Simulation summary

r2SCAN meta-GGA gives Y2Zr (I4/mmm, #139) a ⟨q_Bader⟩(Y) of 0.67 e and a ⟨q_Bader⟩(Zr) of -1.33 e.
r2SCAN meta-GGA predicts that LiPt2CdH (P4/mmm, #123) has a ⟨q_Bader⟩(Li) of 0.87 e, a ⟨q_Bader⟩(Pt) of -0.62 e, a ⟨q_Bader⟩(Cd) of 0.46 e and a ⟨q_Bader⟩(H) of -0.09 e.
r2SCAN meta-GGA gives Fe (P63/mmc, #194) a ⟨q_Bader⟩(Fe) of 0.00 e.
r2SCAN meta-GGA predicts that RhInGa (Pnma) has a ⟨q_Bader⟩(Rh) of -0.92 e, a ⟨q_Bader⟩(In) of 0.56 e and a ⟨q_Bader⟩(Ga) of 0.35 e.
r2SCAN meta-GGA gives Li2Ga (Cmcm, #63) a ⟨q_Bader⟩(Li) of 0.84 e and a ⟨q_Bader⟩(Ga) of -1.68 e.
r2SCAN meta-GGA predicts that CrMnPt6 (P4/mmm, #123) has a ⟨q_Bader⟩(Cr) of 1.19 e, a ⟨q_Bader⟩(Mn) of 1.12 e and a ⟨q_Bader⟩(Pt) of -0.39 e.
r2SCAN+rVV10 gives Cs2CuNbTe4 (Fddd, #70) a ⟨q_Bader⟩(Cs) of 0.79 e, a ⟨q_Bader⟩(Cu) of 0.15 e, a ⟨q_Bader⟩(Nb) of 1.33 e and a ⟨q_Bader⟩(Te) of -0.76 e.
r2SCAN meta-GGA gives Hf2ZrAlN (Cmcm, #63) a ⟨q_Bader⟩(Hf) of 1.16 e, a ⟨q_Bader⟩(Zr) of 1.12 e, a ⟨q_Bader⟩(Al) of -1.44 e and a ⟨q_Bader⟩(N) of -1.98 e.